DFT results

Calculations on interstitial Mn (Mn_i) diffusion in bixbyite In2O3 (path: the lowest for long-range travel, charge +3) with PBEsol (remark: depends on the cell's size; not checked against measurements) yield a migration barrier of 0.63 eV.
With r²SCAN+rVV10, we obtain for the reaction Y(CH3)2* + F* + Al(CH3)3(g) → Y(CH3)3* + AlF(CH3)2(g) at a top Y atom (originally bonded to 8 F) on YF3 (010) (1.66 nm² cell) (remark: not checked against measurements) a reaction energy of the ligand's uptake of 1.66 eV.
With scalar-relativistic LDA, we obtain for the Cu–Tc pair (neutral atoms, isolated) (lowest electronic state found, relative to the separate atoms) (remark: not checked against measurements) an interaction energy (0.3 Å apart) of 7951.1 eV, an interaction energy (0.35 Å apart) of 5343.5 eV, an interaction energy (0.4 Å apart) of 3698.4 eV, an interaction energy (0.45 Å apart) of 2636.5 eV, an interaction energy (0.5 Å apart) of 1936.7 eV and an interaction energy (0.6 Å apart) of 1030.6 eV.
Calculations on an O atom (bonded to 2 Ga and 2 Zn; 2.90 Å from the defect) at an O vacancy (charge 0; the missing O was bonded to 1 Ga and 2 Zn; nearest metals Ga at 1.6 Å, Zn at 1.6 Å, Zn at 2.8 Å, Zn at 3.0 Å and Zn at 3.3 Å) in amorphous In-Ga-Zn oxide (In:Ga:Zn = 2:1:1) with r2SCAN (remark: not checked against measurements; a learned potential made the glass; with the core hole its sign may differ) yield an initial-state O 1s binding-energy shift (relative to its element's mean in the defect-free film) of 0.72 eV and an initial-state O 1s binding-energy shift (relative to the same atom without the defect) of -0.23 eV.
Calculations on one Ga atom on defect-free freestanding single-layer 1H-MoSe2 (where it lands, in a periodic sheet of 81 atoms) with r²SCAN+rVV10 (remark: the spin state depends on the k-mesh) yield a highest filled level relative to the vacuum (on the atom's side) of -3.90 eV and a lowest empty level relative to the vacuum (on the atom's side) of -3.79 eV.
With r2SCAN, we obtain for interstitial H next to interstitial N in wurtzite GaN in P63mc (charge 0) a Bader charge of N (one atom 0.5 Å from the defect's centre) of -1.01 e, a Bader charge of N (one atom 1.7 Å from the defect's centre) of -1.10 e, a Bader charge of Ga (mean over 2 atoms 2.0 Å from the defect's centre) of 1.62 e, a Bader charge of Ga (one atom 2.4 Å from the defect's centre) of 1.61 e, a Bader charge of N (one atom 2.5 Å from the defect's centre) of -1.61 e and a Bader charge of N (one atom 2.6 Å from the defect's centre) of -1.61 e.
With r²SCAN-D4/SMD//B3LYP-D4, we obtain for H3PO4-mediated Si–N bond scission in the SiCN model cluster Si(CH2SiH3)(OH)2-NHSiH3 in water (3 further explicit waters, etchant at 1 mol/L, associative path) (remark: this method missed its lab check; the change with temperature is unreliable; ωB97M-V's Si-N barriers are far below those from measured etch rates) a log10 of the Eyring rate per bond in s⁻¹ (80 °C, 1 mol/L of etchant) of 5.8 and a log10 of the Eyring rate per bond in s⁻¹ (160 °C, 1 mol/L of etchant) of 5.0.
Calculations on the transition state for the gas-phase reaction of HfCl4 with Si(OH)2(OSiH3)2 to give Hf(OSi(OH)(OSiH3)2)Cl3 and HCl (singlet path; second reactant: a molecular model of a geminal silanol; surface modeled: silica) with ωB97X-D3(BJ) (remark: another of the model's groups binds in the highest saddle, which may lie too low) yield a H-Cl distance (forming bond) of 1.41 Å and a H-Cl Mayer bond order (forming bond) of 0.70.